Calculated properties

We ran r²SCAN on manganese at the [1-10] tilt Σ3 (111) symmetric coincidence-site-lattice grain boundary in BCC Mo (ground-state interstitial site, Γ = 1/0.69 atoms/nm²) (remark: this method missed its lab check) and found that its segregation energy from a substitutional site in bulk Mo (negative if bound) is -0.22 eV.

We ran r²SCAN on P at the coincidence interface of Mo(110) with TiN(001) (most stable interstitial site, one solute atom per 0.84 nm², matched at 12:10 surface cells, rotated by 26.2°, TiN strained by -1.9% and -4.1%) (remark: not checked against measurements; an idealized interface, with no sites tried inside the TiN) and found that its segregation energy from a substitutional site in bulk Mo (negative if bound) is -2.97 eV.